Computed values

monoclinic ZrO2 (space group P21/c), Cl on O's site, charge +2, spin 1/2, on the O site with 3 Zr at a mean 2.09 Å, about C1 symmetry, nucleus: Zr with 7 O at 2.05 to 2.31 Å, 2.15 Å from the atom with the most spin
functional: DFT-HSE06
remark: this charge is never the stable one; the isotropic part is numerically unsure by about 3 MHz; the isotropic part lacks core polarization
isotropic component of the ⁹¹Zr hyperfine tensor: 10.6 MHz

HfZrO4 (space group Pc), Ti on Hf's site, polar orthorhombic phase, Hf and Zr in alternate (001) planes, charge +2, spin 1, about C1 symmetry, nucleus: Zr with 7 O at 2.10 to 2.23 Å, 2.19 Å from the atom with the most spin
functional: PBEsol on HSE06 geometries
remark: hardly checked against measurements for such a metal; a lower, rearranged state exists; the isotropic part is numerically unsure by about 3 MHz; the isotropic part lacks core polarization
isotropic component of the ⁹¹Zr hyperfine tensor: 4.29 MHz